crystal & space group & system & theory & result & measured \\
\hline
Ir-Rh-Pt compound IrRhPt₁₀ & I4/mmm & at 3 GPa & hybrid DFT (HSE06) & density of states N(E) averaged over approximately E_F ± 0.4 eV 1.097 states/eV per atom & - \\
Zr-Nb-Pd compound Zr₇NbPd₂ & Amm2 & - & DFT-PBEsol & ΔH_f -0.3 eV/atom & - \\
yttrium aluminum chloride YAlCl₆ & C2 & - & vdW-DF-cx & average volume per atom 26 Å^3/atom & - \\
Cd6S5Se & R3m & - & Stillinger-Weber (force field) & average volume per atom 25 Å^3/atom & - \\
ilmenite CdSnO3 & R-3 & +1.2% biaxial strain in the (10-10) plane & DFT (LDA) & computed band gap 1.1 eV & unstrained CdSnO3 (ilmenite, R-3): band gap 3.07 eV \\
Li₂PbGeSeS₃ & Cm & - & DFT-PBEsol & effective mass of electrons 0.36 m_0 & - \\
Ga3AlNAs3 & P3m1 & - & hybrid DFT (HSE06) & ΔH_f -0.2 eV/atom & - \\
RbTlGeCl₅Br & Imm2 & - & DFT (r2SCAN) & a 7.036 Å; b 7.099 Å; cell length c 10.03 Å; density ρ 4.109 g/cm^3; mean distance to the closest neighbouring atom 2.599 Å & - \\
Hf2PdAl3 & R-3m & - & DFT (r2SCAN) & softest optical mode frequency at q = 0 (negative if unstable) 113.5 cm^-1 & - \\
Cs2NaZnF6 & Fm-3m & - & OFR2 & average volume per atom 16 Å^3/atom & - \\
Y₂Cu₂GeSn & P3m1 & - & DFT (LDA) & average volume per atom 19 Å^3/atom & - \\
Ru-Cu-Al compound Ru₂CuAl₃ & P4/mmm & - & PET-OMat-S (machine-learned potential) & incompressibility 161 GPa & - \\